Simulation summary

formula & space group & theory & remark & ΔHf [eV per atom] \\
\hline
ordered ReSe0.75Te1.25 & Cm, No. 8 & LDA & doubtful: it includes the strain energy of another functional's geometry & 0.06 \\